DFT results

β-Ni₂P₂O₇; r2SCAN+U+rVV10; largest atomic moment: 1.73 μB; magnetisation: 0.00 T; lead of parallel spins over the best other order: -4 meV per magnetic atom
Bi₂Sr₂Se₅ in P-3m1, no. 164; r2SCAN+rVV10; shear modulus: 23 GPa; Young's modulus: 58 GPa
Ca3SiBr2 in Immm; r2SCAN+rVV10; net moment: 0.00 μB per atom
chalcopyrite-type CuPN₂; HSE06; net moment: 0.00 μB per atom